* Ba₃Fe₂RuO₉ (#164): r2SCAN average local spin moment of iron inside atom-centered spheres 3.69 Bohr magnetons
* NpTiCl₆ (#12): r2SCAN+U+rVV10 magnetization 0.27 T
* C₃₈H₂₄Co₂N₆O₁₀ (#2): r2SCAN+rVV10 shifted to the HSE06 gap refractive index extrapolated to infinite wavelength 1.83, electronic contribution to the dielectric constant 3.34, index of refraction at 589 nm 1.89, long-wavelength birefringence 0.468, refractive-index anisotropy at 589 nm 0.539, Vd 18
* KSeCN (P21/c): r2SCAN+rVV10 dNN(C–N) 1.17 Å, dNN(C–Se) 1.79 Å, dNN(K–N) 2.79 Å
* C₅H₈NO₄Tl (#4): r2SCAN + SOC spin-orbit-induced spin splitting in the valence band 6 meV, k-linear spin-splitting coefficient of the valence band 0.12 eV Å, spin splitting of the conduction band 0.00 meV, conduction-band spin-splitting constant α 0.08 eV Å
* Ca2SnGeTe4 (P2/m): r2SCAN+rVV10 energy separation ΔE to the next valence band 0.89 eV
* Na₂HI (#129): r2SCAN + SOC Eg (r2SCAN+SOC) 4.47 eV
* HfPd₂Au₂ (#12): r2SCAN B0 176 GPa
* Sr₃TiGe₂O₉ (#164): r2SCAN + SOC spin-orbit-induced spin splitting in the valence band 0.00 meV, k-linear spin-splitting coefficient of the valence band 0.00 eV Å, spin splitting of the conduction band 0.00 meV, conduction-band spin-splitting constant α 0.00 eV Å
* Rb3Sc2InS6 (C2/m): r2SCAN+rVV10 electron effective mass along a 0.59 m0, electron effective mass me* along the b direction 0.59 m0
* Zr₂InN (#63): r2SCAN Fermi-level DOS projected onto Zr 4d orbitals (per eV per Zr atom) 0.84, Fermi-level DOS projected onto In 5s orbitals (per eV per In atom) 0.042, Fermi-level DOS projected onto In 5p orbitals (per eV per In atom) 0.23, Fermi-level DOS projected onto N 2p orbitals (per eV per N atom) 0.12
* Mg₂ZnWN₄ (#121): r2SCAN cohesion energy calculated with SO coupling 4.77 eV/atom